Crystal; Symmetry; Case; Functional; Result
Sr2YTaO6 (010) surface; P21/c, No. 14; top layer O, then O and SrO, from the bulk band edges; r2SCAN; ionization energy 6.41 eV
Ba3HfF10; Cmcm, No. 63; F self-interstitial (F_i); r2SCAN with HSE06 band edges; "zero phonon line (electron capture at charge 0) 7.31 eV; relaxation energy (electron capture at charge 0) 1.38 eV; mean phonon energy (electron capture at charge 0) 33 meV; lower bound on the Huang Rhys factor (electron capture at charge 0) 41.6; classical barrier to nonradiative capture (electron capture at charge 0) 6.36 eV; emission peak if radiative (electron capture at charge 0) 5.93 eV"